Calculated properties

Q: What does r2SCAN with HSE06 band edges give for interstitial Zn in ZrO2 in P42/nmc (remark: a further charge may be stable; a lower state may be missing)?
A: The highest stable charge is 2 e and the lowest stable charge is 0.00 e.

Q: What does hybrid DFT (HSE06) give for the C_Zr defect in monoclinic HfZrO₄ in P2₁ (alloy with an ordered atomic arrangement) (remark: the carriers may be the host's own; a charge may not be stable; a further charge may be stable)?
A: The highest stable charge is 4 e and the lowest stable charge is -4 e.